Calculated properties

Formula; Space group; Case; Method; Remark; Result; measured
TeS; P3221; nonmagnetic calculation; r2SCAN+rVV10; -; calculated minimum direct energy gap 0.93 eV; -
InFeNiO4; P21/m; -; r2SCAN+U; -; calculated bandgap energy 2.0 eV; -
In12P10S3; R3; -; r2SCAN+rVV10; -; formation energy from the elements -0.4 eV/atom; -
ZrCuSbO5; Cmc21; -; r2SCAN+rVV10; -; "crystallographic density D_x 5.54 g/cm3; energy relative to competing phases 188 meV/atom; cohesion energy 5.43 eV/atom"; -
Zn2PdCo2; I4/mmm; -; GGA-PBEsol; -; "crystallographic density D_x 9.65 g/cm3; energy relative to competing phases 62 meV/atom; DOS at E_F 0.72 per eV per atom"; -
IrFe3Ti2Si2; Pn-3m; -; r²SCAN; -; magnetic moment per atom 0.0 μB/atom; -
Fe4Nb2Hf2Ge3Si4; Cmm2; (001) surface plane; r²SCAN; -; surface formation energy 0.9 J/m^2; -
Ca3CSe; R3c; -; r²SCAN; -; calculated minimum direct energy gap 0.51 eV; -
GaMnCrNbC2; P-6m2; double counting: fixed, bands: r2scan, kelvin: 600; r2SCAN+DMFT at 600 K with a fixed double counting, paramagnetic; -; "DMFT gap in the paramagnetic phase 0.0 eV; maximum persistent local magnetic moment along one axis in the paramagnetic state (DMFT) 1.27 μ_B; largest single-axis instantaneous local moment from dynamical mean-field theory 2.28 μ_B"; -
Ti5LaBa4H6O9; R3m; -; r²SCAN; -; "crystallographic density D_x 5.42 g/cm3; energy relative to competing phases 50 meV/atom; cohesion energy 5.27 eV/atom; DOS at E_F 0.15 per eV per atom"; -
B2S3; Cc; -; HSE; -; calculated bandgap energy 3.7 eV; B2S3 (phase not stated): band gap = 3.7 eV
stishovite (SiO2); -; (100) surface plane; r²SCAN; -; E_vac − E_VBM 8.9 eV; SiO2 (amorphous): ionisation energy = 9.4 eV
Cu6B12O25; C2; (20-1) surface; r²SCAN; may be polar; surface formation energy 1.2 J/m^2; -
BaB3C2N; Cmcm; (001) surface plane; r²SCAN; -; E_vac − E_F 2.2 eV; -
AlSc3O; Pm-3m; (111) surface plane; r²SCAN; -; E_vac − E_F 4.0 eV; -
LiGa2AsSe2; I-4m2; -; r²SCAN; -; "crystallographic density D_x 4.55 g/cm3; energy relative to competing phases 18 meV/atom; cohesion energy 3.37 eV/atom"; -